First-principles data

Task: estimate the r2SCAN+rVV10 result for ZrReS$_2$Te$_2$ [P$\bar{6}$m2, no. 187] (external pressure of 1 GPa).
Answer: D(E) averaged from about 0.2 eV below to about 0.2 eV above E$_F$ 0.908 states/eV per atom

Task: estimate the rev-vdW-DF2 result for a two-dimensional structure of ordered SnSe$_{0.5}$Te$_{0.5}$ (at the lattice parameters of Ge$_2$SeTe).
Answer: D(E) averaged from about 0.2 eV below to about 0.2 eV above E$_F$ 0.248 states/eV per atom

Q: What does PBEsol give for Fe$_4$Ni$_3$ [Immm, no. 71] ((001) biaxial strain, ε = -2.4%)?
A: The D(E) averaged from about 0.2 eV below to about 0.2 eV above E$_F$ is 0.780 states/eV per atom, the degree of spin polarisation around E$_F$ is -26.35 %, the largest atomic spin magnetic moment is 2.463 μB, the ΔE vs. the undeformed cell is 17.94 meV atom⁻¹ and the avg. in-plane stress (+ = tension) is -10.92 GPa.

Q: What does RPBE give for HfTaTi$_2$Si$_4$ [Pmm2, no. 25] (external pressure of 9 GPa)?
A: The D(E) averaged from about 0.2 eV below to about 0.2 eV above E$_F$ is 0.547 states/eV per atom.

Q: What does LDA (VWN) give for RuNiGeSi [P4mm, no. 99]?
A: The D(E) averaged from about 0.2 eV below to about 0.2 eV above E$_F$ is 0.346 states/eV per atom.

Q: What does PBEsol give for Hf$_2$ZrTiSi$_4$ [Pm, no. 6] ((001) in-plane biaxial strain of +4.5%, no out-of-plane cell relaxation)?
A: The D(E) averaged from about 0.2 eV below to about 0.2 eV above E$_F$ is 0.299 states/eV per atom, the ΔE vs. the undeformed cell is 68.58 meV atom⁻¹ and the avg. in-plane stress (+ = tension) is 13.56 GPa.

Q: What does optB88-vdW give for Pt$_3$Zn$_3$Sb$_2$ [Pmm2, no. 25] (external pressure of 8 GPa)?
A: The D(E) averaged from about 0.2 eV below to about 0.2 eV above E$_F$ is 0.403 states/eV per atom.

Task: estimate the PBEsol+SOC result for ordered W$_{0.625}$Mo$_{0.375}$ [R32, no. 155] (remark: doubtful).
Answer: D(E) averaged from about 0.2 eV below to about 0.2 eV above E$_F$ 0.478 states/eV per atom

Q: What does LDA give for ZrMoTe4 [P-6m2] (+1.5% biaxial strain in the (0001) plane)?
A: The D(E) averaged from about 0.2 eV below to about 0.2 eV above E$_F$ is 0.304 states/eV per atom, the ΔE vs. the undeformed cell is 3.844 meV atom⁻¹ and the avg. in-plane stress (+ = tension) is 1.613 GPa.

Q: What does r2SCAN give for ZrCl$_3$ (zirconium trichloride) [P6$_3$/mcm, no. 193] (uniaxial [1$\bar{1}$00] strain of +1.5%) (remark: doubtful)?
A: The D(E) averaged from about 0.2 eV below to about 0.2 eV above E$_F$ is 0.278 states/eV per atom.

Q: What does LDA give for rutile VO2 [P42/mnm] (remark: doubtful)?
A: The D(E) averaged from about 0.2 eV below to about 0.2 eV above E$_F$ is 0.804 states/eV per atom.

Q: What does vdW-DF give for Co$_3$GeSi$_2$ [Cmmm, no. 65] ((010) biaxial strain, ε = +1%)?
A: The D(E) averaged from about 0.2 eV below to about 0.2 eV above E$_F$ is 0.865 states/eV per atom, the degree of spin polarisation around E$_F$ is -53.19 % and the largest atomic spin magnetic moment is 0.558 μB.

Q: What does revTPSS give for TaWRu$_3$Co$_3$ [P4mm, no. 99] ((001) biaxial strain, ε = -0.75%)?
A: The D(E) averaged from about 0.2 eV below to about 0.2 eV above E$_F$ is 0.794 states/eV per atom, the ΔE vs. the undeformed cell is 2.008 meV atom⁻¹ and the avg. in-plane stress (+ = tension) is -3.350 GPa.

Q: What does GFN1-xTB (tight binding) give for Ge5Si3C2 [R3m] (+3% biaxial strain in the (0001) plane)?
A: The D(E) averaged from about 0.2 eV below to about 0.2 eV above E$_F$ is 0.085 states/eV per atom.

Task: estimate the PBEsol result for Ba2FeTaO6 [P4/mmm].
Answer: D(E) averaged from about 0.2 eV below to about 0.2 eV above E$_F$ 0.245 states/eV per atom, degree of spin polarisation around E$_F$ -49.99 % and largest atomic spin magnetic moment 3.298 μB

Task: estimate the MS2 result for WCS [C2/m, no. 12].
Answer: D(E) averaged from about 0.2 eV below to about 0.2 eV above E$_F$ 0.391 states/eV per atom

Task: estimate the LDA result for VC [P-6m2] (+2% biaxial strain in the (0001) plane).
Answer: D(E) averaged from about 0.2 eV below to about 0.2 eV above E$_F$ 1.153 states/eV per atom, average Fermi velocity 2.402 10⁵ m/s, largest atomic spin magnetic moment 0.000 μB, ΔE vs. the undeformed cell 12.24 meV atom⁻¹ and avg. in-plane stress (+ = tension) 11.06 GPa

Q: What does PBE+rVV10L give for LiRh [P$\bar{6}$m2, no. 187] ((0001) biaxial strain, ε = -3%)?
A: The D(E) averaged from about 0.2 eV below to about 0.2 eV above E$_F$ is 0.682 states/eV per atom, the average Fermi velocity is 4.776 10⁵ m/s, the ΔE vs. the undeformed cell is 33.86 meV atom⁻¹ and the avg. in-plane stress (+ = tension) is -14.53 GPa.

Q: What does PBEsol give for NbH (niobium monohydride) [I4/mmm, no. 139] ((001) biaxial strain, ε = -1.5%)?
A: The D(E) averaged from about 0.2 eV below to about 0.2 eV above E$_F$ is 0.552 states/eV per atom, the average Fermi velocity is 4.756 10⁵ m/s, the ΔE vs. the undeformed cell is 2.458 meV atom⁻¹ and the avg. in-plane stress (+ = tension) is -1.971 GPa.

Task: estimate the LAK result for InSbSe$_3$ [R3m, no. 160] (external pressure of 8 GPa).
Answer: D(E) averaged from about 0.2 eV below to about 0.2 eV above E$_F$ 0.316 states/eV per atom

Task: estimate the r2SCAN result for hcp lithium [P6$_3$/mmc, no. 194].
Answer: D(E) averaged from about 0.2 eV below to about 0.2 eV above E$_F$ 0.450 states/eV per atom and average Fermi velocity 8.591 10⁵ m/s

Q: What does PBEsol give for Ge (germanium) [Ia$\bar{3}$, no. 206]?
A: The D(E) averaged from about 0.2 eV below to about 0.2 eV above E$_F$ is 0.193 states/eV per atom and the energy with respect to the hexagonal diamond structure is 95.03 meV atom⁻¹.

Q: What does r2SCAN+rVV10 give for VPtS2Se2 [C2/m] (+2% uniaxial strain along [001])?
A: The D(E) averaged from about 0.2 eV below to about 0.2 eV above E$_F$ is 0.373 states/eV per atom, the degree of spin polarisation around E$_F$ is 55.54 % and the largest atomic spin magnetic moment is 1.462 μB.

Task: estimate the r2SCAN result for NbTiN2 [P-6m2].
Answer: D(E) averaged from about 0.2 eV below to about 0.2 eV above E$_F$ 0.617 states/eV per atom and average Fermi velocity 2.363 10⁵ m/s